DFT results

the (11-20) B1 Ga1 N1 Sb1 surface (P3m1) (3.4 Å film) was studied in DFT (PBE), where its ionization energy equals 4.55 eV.
Within r2SCAN meta-GGA, the (010) Al2 Ge1 O7 Si1 surface (Cm) (11.8 Å film) is found to have an ionization energy of 7.47 eV.